Computed values

formula  space group  case  theory  result
Zn4SeS3Br4  P1  -  PET-MAD-S 1.6+D3(BJ) (machine-learned potential)  arithmetic mean of the Voigt and Reuss shear moduli 14.19 GPa; E_VRH 35.17 GPa; ν (Hill average) 0.239; longitudinal wave speed c_L in a polycrystal 3.102 km s⁻¹; polycrystalline shear wave velocity 1.816 km s⁻¹; elastic-constant Debye temperature T_D 206.9 K
Nb3V2Cr  Cmmm  +3.6% biaxial strain in the (001) plane  HSE06  calculated energy band gap 0.00 eV